Simulation summary

LiMg₂Ga [Fm3̄m], neutral Li vacancy defect, 32 atoms per supercell | r2SCAN+rVV10 | electronic density of states near the Fermi level (within about 0.4 eV): 0.173 states/eV per atom
Ta₃Ti₂C₅ [C2/m], neutral Ta vacancy defect (site 1 of 2), 30 atoms per supercell | LDA | electronic density of states near the Fermi level (within about 0.4 eV): 0.257 states/eV per atom
TiMoTe4 [P-6m2], neutral O interstitial, 24-atom cell | rev-vdW-DF2 | electronic density of states near the Fermi level (within about 0.4 eV): 0.518 states/eV per atom
TaWMoP3 [Amm2] | PBEsol | electronic density of states near the Fermi level (within about 0.4 eV): 0.401 states/eV per atom
ZrN [P6₃/mmc], C at the N position, +0.8% (0001) epitaxial strain, dopant fraction 1/18 | WC | electronic density of states near the Fermi level (within about 0.4 eV): 0.263 states/eV per atom
MoNbSe₄ [P6̄m2], neutral Mo on the Se site (next to 3 Mo), 24 atoms per supercell | rev-vdW-DF2 | electronic density of states near the Fermi level (within about 0.4 eV): 0.505 states/eV per atom
WMo₂ [P3̄m1], Cr at the W position, 25% Cr-doped | WC | electronic density of states near the Fermi level (within about 0.4 eV): 0.687 states/eV per atom
MoSi [P2₁3] | LDA (remark: doubtful: the average over energy may be far from the value at the Fermi level itself, and can even change the other way) | electronic density of states near the Fermi level (within about 0.4 eV): 0.652 states/eV per atom
HfTiCN [P3m1] | rev-vdW-DF2 | electronic density of states near the Fermi level (within about 0.4 eV): 0.365 states/eV per atom
Hf₂CN [R3̄m], S at the N position, 1-in-7 replacement | r²SCAN | electronic density of states near the Fermi level (within about 0.4 eV): 0.228 states/eV per atom
Mg2HgZnO4 [Pmmm], Sb substituting for Mg (site 1 of 2), under +1% of biaxial strain in the (100) plane, 12.5% Sb | PBEsol | electronic density of states near the Fermi level (within about 0.4 eV): 0.045 states/eV per atom
Pt₅InP [P4/mmm], Zn at the In position, 1-in-4 replacement | PBEsol | electronic density of states near the Fermi level (within about 0.4 eV): 0.277 states/eV per atom
HfTiMo2Si4 [C2/m], neutral B interstitial, 32-atom cell | PBEsol | electronic density of states near the Fermi level (within about 0.4 eV): 0.422 states/eV per atom
Na2In3Pb3 [Pmmm] | PBE+D3(BJ) | electronic density of states near the Fermi level (within about 0.4 eV): 0.497 states/eV per atom
TiTaCo₆ [P4/mmm], Hf at the Ta position, 1-in-4 replacement | r²SCAN | electronic density of states near the Fermi level (within about 0.4 eV): 0.927 states/eV per atom
TaWSe₂Te₂ [P6̄m2] | rev-vdW-DF2 (remark: doubtful) | electronic density of states near the Fermi level (within about 0.4 eV): 0.476 states/eV per atom
NaCu₄S₂O₂ [P3m1] | WC | electronic density of states near the Fermi level (within about 0.4 eV): 0.341 states/eV per atom
L12 Pt3In [Pm-3m], Cd substituting for In, 1 in 8 | PBEsol | electronic density of states near the Fermi level (within about 0.4 eV): 0.687 states/eV per atom
MnB2 [P6/mmm], Fe substituting for Mn, 1 in 8 | PBEsol | electronic density of states near the Fermi level (within about 0.4 eV): 0.334 states/eV per atom | electron spin polarization in an energy window around EF: 15.93 % | net μ_spin per cell: 0.768 μ_B | highest spin magnetic moment among all atomic sites: 2.202 μ_B
ZrMoN₂ [P6̄], Pb at the Zr position (3-fold site), 16.7% Pb-doped | PBEsol | electronic density of states near the Fermi level (within about 0.4 eV): 0.364 states/eV per atom
WMo₇N₈ [Pmm2] | MS2 | electronic density of states near the Fermi level (within about 0.4 eV): 0.376 states/eV per atom
Se [Pbam] | PBE (remark: doubtful) | electronic density of states near the Fermi level (within about 0.4 eV): 0.426 states/eV per atom
HfTiNb₂N₄ [Pmm2], neutral Ti vacancy defect, 32 atoms per supercell | LDA | electronic density of states near the Fermi level (within about 0.4 eV): 0.377 states/eV per atom
eta-AuSn₄ [Ccce] | r²SCAN | electronic density of states near the Fermi level (within about 0.4 eV): 0.368 states/eV per atom
Mo₂WGeSi₅ [Cm] | rSCAN | electronic density of states near the Fermi level (within about 0.4 eV): 0.111 states/eV per atom
Ta₂AgAl₅ [P4/mmm] | SCAN | electronic density of states near the Fermi level (within about 0.4 eV): 0.529 states/eV per atom
NbVN₂ [Pmm2], neutral N self-interstitial, 32 atoms per supercell | PBE | electronic density of states near the Fermi level (within about 0.4 eV): 0.200 states/eV per atom
HfNbN₂ [P6̄m2] | PBE | electronic density of states near the Fermi level (within about 0.4 eV): 0.358 states/eV per atom | polycrystalline shear modulus in the Voigt-Reuss-Hill approximation: 163.7 GPa | modulus of elasticity (Hill average): 412.6 GPa | stiffness matrix element C11: 530.9 GPa | stiffness matrix element C12: 177.4 GPa | stiffness matrix element C13: 145.6 GPa
VTaNbC₃ [P3m1], Hf at the Nb position, 1-in-4 replacement | PBEsol (remark: doubtful: the cells may differ in a second way, such as a distortion that only some of them made, so their differences needn't come from the stated change) | electronic density of states near the Fermi level (within about 0.4 eV): 0.364 states/eV per atom
beta-Sn [I4₁/amd], (1 0 0) surface, 5.9 Å thick film | PBE | electronic density of states near the Fermi level (within about 0.4 eV): 0.598 states/eV per atom
NbAl₁₂ [Im3̄], neutral B interstitial, 26 atoms per supercell | PBE | electronic density of states near the Fermi level (within about 0.4 eV): 0.384 states/eV per atom
SiRu [P4/mmm], -0.8% biaxial strain in the (001) plane | PBE | electronic density of states near the Fermi level (within about 0.4 eV): 0.142 states/eV per atom